Within r2SCAN meta-GGA, amorphous indium yttrium oxide (In:Y = 5:1 in atomic ratio) with interstitial hydrogen (q = -1, d(H–In) = 1.82, 1.89 Å, d(H–Y) = 2.49 Å, nearest H···O = 2.30 Å) (remark: a learned potential made the glass; this method's wavenumbers just missed their lab check) is found to have a highest harmonic wavenumber of H of 1612 cm-1 and a Bader charge of H of -0.45 e.

A vacancy on the nitrogen sublattice adjacent to hafnium on the silicon site in beta-silicon nitride (charge +3, on the N site with 3 Si at 1.73 Å, atom: Hf with 6 N at 1.98 to 2.94 Å, part of the defect) was studied in HSE06 ΔSCF on r2SCAN geometries (remark: such values missed their lab check, which had only other elements; the frozen core may make Hf's shifts 10 to 20% too large), where its core-level Hf 4f binding-energy shift (relative to Hf on Si's site at charge 0) equals 2.98 eV.

Within r2SCAN meta-GGA, In-site Sn in the core of the 90° In-core Shockley partial in cubic indium phosphide (InP) in F4̄3m (Burgers vector 1/6⟨112⟩, line along ⟨110⟩, glide plane (111), core structure: glide set, with the double-period reconstruction, one defect per 16.7 Å of line) is found to have a distance from Sn to its nearest atom (at the core, charge +1) of 2.56 Å, a Löwdin charge of Sn (at the core, charge +1) of 0.39 e, a distance of its best site from the core's centre (charge +1) of 3.5 Å and an excess Voronoi volume of its best site in the clean core (charge +1) of 7.6 %.

Within DFT (PBEsol), the band of the wag of PH2 bonded to Si (one mode per cell) at the reacting site after the step PH3(g) → PH2* + H* (at the two atoms of one dimer (bare Si and bare Ge)) on clean Si(001)-(2×1) surface (2.4 nm² supercell) (remark: not checked against measurements; the product may have lower forms) is found to have an infrared intensity (per cell, field normal to the surface) of 1.3 km/mol.